Ba₂LaAg₆, (101̄0)-oriented film, ~7 Å thick ({11-20} of the parent hexagonal lattice) by HISS (remark: doubtful) => density of states within about 0.2 eV of the Fermi level 0.597 states/eV per atom
LaAl3Ge2 (P63/mmc), neutral Ge vacancy, 48-atom cell, from the pure elements by r2SCAN+rVV10 (remark: doubtful: it includes the strain energy of another functional's geometry) => formation energy 1.08 eV